Computed values

| Formula | Symmetry | System | Theory | Hydrolysis energy (forming H2S) [eV per H₂O] |
|---|---|---|---|---|
| ZnHf2S4 | #227 | anion: S | r2SCAN | -1.64 |
| LiBiS2 | #166 | anion: S | r2SCAN | -0.02 |